DFT results

At the HISS level, LaO4V (001) (I4_1/a, no. 88) (thickness t = 8.9 Å) shows a CBM depth below vacuum of 3.2 eV.
At the rVV10 level, Sc_Nb (site 2 of 2) in NbSe2 (P6_3/mmc, no. 194) (1 of 12 replaced) shows an average DOS within approximately ±0.4 eV of the Fermi level of 0.625 states/eV per atom.
According to GAM, Sn_Ga in AgGaSc2 (P4/mmm, no. 123) (1 of 8 replaced) has an average DOS within approximately ±0.4 eV of the Fermi level of 0.857 states/eV per atom.
At the r²SCAN level, Ca6Se8Zr (I4/mmm, no. 139) shows an a-axis lattice constant of 8.329 angstrom and a cell length c of 11.78 angstrom.
According to HSE06, Ir_Pt in Al8Pt (I4/mmm, no. 139) (1 of 8 replaced) (remark: doubtful: it includes the strain energy of another functional's geometry) has an energy of substitution of 0.1 eV.
At the HSE06 level, neutral V_Zr (site 2 of 2) in ordered Hf0.2Zr0.8C (C2/m, no. 12) (30-atom simulation cell) shows an average DOS within approximately ±0.4 eV of the Fermi level of 0.270 states/eV per atom.
According to PBEsol, neutral V_Ge (5-fold site) in Ge4La3Pt4 (Immm, no. 71) (33-atom simulation cell) has an average DOS within approximately ±0.4 eV of the Fermi level of 0.644 states/eV per atom.
According to PBEsol, Al2Cd16Mg3Te21 (Cm, no. 8) (long dopant–dopant distance) (remark: doubtful: the cell, or its vacuum, may be too small for this result) has a pair binding energy (negative = bound) of 0.205 eV.
At the r²SCAN level, Ir substituting for Co in TaRuCoAl (F-43m) (1 in 8) shows an average DOS within approximately ±0.4 eV of the Fermi level of 0.316 states/eV per atom, a spin polarisation near the Fermi level of 95.89 %, a total spin magnetic moment of the cell of 8 Bohr magnetons and a highest spin moment of any atom of 1.483 Bohr magnetons.
According to optB88-vdW, neutral Sc_i in GePtSc (Pnma, no. 62) (24-atom supercell, referenced to the pure elements) (remark: doubtful: it includes the strain energy of another functional's geometry) has a defect formation energy of 2.1 eV.
According to PBEsol, Cd4HgS3Se2 (Imm2) has a frequency of the lowest Γ-point optical mode (negative values denote imaginary frequencies) of 26.93 cm^-1.
According to r2SCAN+rVV10, the (10-11) surface of Co2Sb3 (R-3c) (10.5 Å film) has an E_vac − EF of 4.7 eV.